DFT results

| compound | space group | case | method | remark | result |
|---|---|---|---|---|---|
| PtV3Hf2 | R-3m, no. 166 | Pt_V^{0} defect, 24 atoms/cell | PBEsol+DMFT | - | largest lasting magnetic moment of any d shell in the paramagnetic regime 0.286 μ_B; highest instantaneous on-site magnetic moment of the d electrons 1.927 μ_B |
| Fe2YO4 | C2/m, no. 12 | V_Y^{0} defect, 28 atoms/cell | DFT (r2SCAN) | - | average outward breathing displacement of the defect's nearest neighbours 0.209 Å; maximum host-atom displacement 0.209 Å |
| ScCu3Ga2 | P63/mmc | - | HISS | - | density of states within about 0.4 eV of the Fermi energy 0.263 states/eV per atom |
| In3GaAs3Sb | Pmm2 | neutral As-on-Sb antisite, 32-atom cell, from the pure elements | SevenNet-0 (machine-learned potential) | - | E_form -0.29 eV |
| Ni2PdB(001) | Cmcm, no. 63 | d_slab = 13.3 Å | r²SCAN+rVV10 | - | surface formation energy 2.57 J m-2 |
| GaRhSe3 | - | Zn_Ga defect in a sheet, 1-in-4 replacement | HSE12s | - | calculated electronic gap between occupied and empty levels 0.000 eV |
| AlLaSiO5 | C2/c, no. 15 | - | hybrid DFT (HSE06) | - | formation energy from the elements -3.31 eV per atom |
| Ga2In2PSb3 | Amm2, no. 38 | Ge_Ga defect (next to 4 Sb), 1-in-8 replacement | hybrid DFT (HSE06) | - | substitutional energy 1.03 eV |
| AsP3 | P-1, no. 2 | - | HSE06+D3(BJ) | - | calculated E_g 0.42 eV |
| AlAuGeSe4 | C2, no. 5 | - | SCAN0 | - | calculated E_g 2.68 eV |
| ordered TaW4.5Mo0.5 | - | film with its surfaces parallel to the (10-10) planes, ~8 Å thick ({211} of the parent cubic lattice), outermost W replaced by Nb | HSE12s | doubtful | density of states within about 0.2 eV of the Fermi energy 0.581 states/eV per atom |
| CuTa2O6 | P-1 | Ti substituting for Ta, 1 in 8 | DFT (PBEsol) | not the ground state | largest on-site spin moment 0.473 μ_B |
| Ga3FeSc4 | P4/mmm, no. 123 | - | DFT (PBEsol) | - | density of states within about 0.4 eV of the Fermi energy 0.485 states/eV per atom |
| SbAs3Te6 | P21/m | Si substituting for As (site 1 of 3), 1 in 12 | HSE06+D3(BJ) | doubtful: it includes the strain energy of another functional's geometry | substitutional energy 0.23 eV |
| CsSbF4 (cesium tetrafluoroantimonate) | C2, no. 5 | (100) facet, d_slab = 7.5 Å | DFT (LDA) | - | surface formation energy 0.20 J m-2 |
| Fe3Ti2Zr | P4/mmm, no. 123 | V_Fe^{0} defect (next to 6 Fe, 4 Ti and 4 Zr), 54 atoms/cell | DFT (r2SCAN) | - | maximum host-atom displacement 0.062 Å |
| HfTi5Ga6 | Immm | (001) surface, 17.9 Å film | hybrid DFT (HSE06) | doubtful: it includes the strain energy of another functional's geometry | surface formation energy 1.73 J m-2 |
| Y3Ru2Zn | P4/mmm | (110) surface, 9.6 Å film | BEEF-vdW | - | calculated E_g 0.00 eV |
| ScMo2Fe9 | R-3m | neutral Sc-on-Mo antisite, 36-atom cell, from the pure elements | vdW-DF2 | doubtful: it includes the strain energy of another functional's geometry | E_form -0.43 eV |
| Sn2InCu(110) | P4/mmm, no. 123 | d_slab = 11.3 Å | PET-OMat-S (machine-learned potential) | - | surface formation energy 0.35 J m-2 |
| AlCa2F8 | C2/m, no. 12 | - | PET-MAD-S 1.6 (machine-learned potential) | - | cell volume per atom 12.7 Å³/atom |
| AlZn2Mg2 | - | film with its surfaces parallel to the (100) planes, film thickness ~13 Å, plane indexed on the ordered lattice, Pb replacing the outermost Mg atoms | DFT (PBEsol) | - | mean NN distance 2.625 Å; thickness d from the bottommost to the topmost atom 12.29 Å; separation between a replacement atom and the closest atom in the rest of the thin film 2.933 Å |
| AlSc6N7 | R-3, no. 148 | V_N^{0} defect (next to 1 Al and 5 Sc), 28-atom cell, μ_i = μ_i(pure element) | MACE-MPA-0 (machine-learned potential) | - | E_form 3.14 eV |
| AlGa3P3Sb | Amm2, no. 38 | Ti_Al defect, 1-in-4 replacement | r²SCAN+rVV10 | - | net spin magnetic moment per cell 1 μ_B; largest on-site spin moment 0.745 μ_B |
| Cr3WZr2 | R-3m, no. 166 | - | PET-OMat-S (machine-learned potential) | - | bulk elastic modulus 172 GPa |
| CrB-type scandium monosilicide | - | Ru_Si defect, 1-in-14 replacement | DFT (r2SCAN) | - | a-axis length 3.977 Å; b lattice parameter 9.907 Å; unit cell dimension c 3.698 Å; mean dopant–neighbour distance over the 2 closest atoms 2.470 Å; lattice volume change on a per-atom basis 0.717 % |
| Ag2MgSiTe2S2 | C2, no. 5 | - | DFT (LDA) | doubtful | directionally averaged hole effective mass (harmonic mean) 0.406 mₑ |
| CoLi2GeS4 | Pc, no. 7 | Fe_Co defect, 1-in-4 replacement | r²SCAN+rVV10 | - | net spin magnetic moment per cell 13 μ_B; largest on-site spin moment 3.391 μ_B |
| BiWSc2O8 | Cmmm, no. 65 | - | DFT (r2SCAN) | - | density of states within about 0.4 eV of the Fermi energy 0.111 states/eV per atom |
| Au2PtY | I-4m2, no. 119 | - | DFT (r2SCAN) | - | density of states within about 0.4 eV of the Fermi energy 0.325 states/eV per atom |
| γ-zirconium monohydride(101) | P4_2/mmc, no. 131 | d_slab = 10.8 Å | PET-MAD-S 1.6 (machine-learned potential) | - | surface formation energy 1.57 J m-2 |
| Bi2Mg2KRb | P4mm, no. 99 | Cs_K defect, 1-in-4 replacement | DFT (LDA) | - | calculated widest DOS gap near the Fermi level E_F 0.433 eV; calculated electronic gap between occupied and empty levels 0.433 eV |